Calculated properties

bare 4H-SiC(11-20), recoil ejection of C from the surface, kick along the outward normal to the C atom, which has 4 C-Si bonds to the surface and lies 1.56 Å below the highest atom, 1.07 nm² cell at 0 K, one trajectory after a recoil of 17.77 eV | r2SCAN molecular dynamics | restoring force F acting on the recoiling C atom at 3.26 fs: 9.90 eV/Å | restoring force F acting on the recoiling C atom at 6.99 fs: 8.93 eV/Å | restoring force F acting on the recoiling C atom at 11.15 fs: 6.46 eV/Å | restoring force F acting on the recoiling C atom at 16.76 fs: 2.11 eV/Å | restoring force F acting on the recoiling C atom at 23.16 fs: 0.56 eV/Å | restoring force F acting on the recoiling C atom at 29.9 fs: 0.87 eV/Å